Computed values

| crystal | space group | case | method | calculated bandgap [eV] |
|---|---|---|---|---|
| Ca2Au6Sb | - | (10-10) film, about 11 Å thick (on the ordered crystal's own axes), with Cu for the outermost Au | DFT (r2SCAN) | 0.00 |
| CeRu2P2 | No. 139 | - | hybrid DFT (HSE06) | 0.00 |
| TiNi4 | No. 87 | (110)-oriented surface, 4.0 Å film | HSE12s | 0.00 |
| Pd5Sn | - | (110) film, about 9 Å thick ({111} on the underlying cubic axes), with Cu for the outermost Pd | HSEsol | 0.00 |
| LuAgTe2 | No. 113 | - | HISS | 1.68 |
| VW2Si6 | No. 21 | (001)-oriented surface, 6.4 Å film | DFT (r2SCAN) | 0.00 |
| Ba2LuWO6 | Fm-3m | (110) surface, 5.9 Å film | hybrid DFT (HSE06) | 0.00 |
| NdCoSi3 | No. 107 | (100)-oriented surface, 6.1 Å film | DFT-PBEsol | 0.00 |
| cadmium germanium nitride | No. 122 | (110)-oriented surface, 6.9 Å film | r²SCAN+D3(BJ) | 1.23 |
| NbMoGe4 | C2/m | (110) surface, 9.3 Å film | HSE03 | 0.00 |
| ZrV2Ga4 | I4/mmm | - | PBEsol+DMFT | 0.00 |
| Sr2CdAg4Ga3 | No. 115 | - | DFT-PBEsol | 0.00 |
| Ti2NbC2N | No. 107 | - | hybrid DFT (HSE06) | 0.00 |
| TaMn2Si | No. 225 | - | PBEsol+SOC | 0.00 |
| Y2Co3Al | R-3m | - | DFT (r2SCAN) | 0.00 |
| Y2Pd3Pt3Si | No. 1 | - | hybrid DFT (HSE06) | 0.00 |